| Formula | Symmetry | Case | Method | Longest distance from Hg to its first shell of neighbours [Å] | Mean transverse strain [%] |
|---|---|---|---|---|---|
| Cu4Hg2SiGeS8 | No. 6 | -1% uniaxial strain along [100] | HSE06 | 2.588 | 0.258 |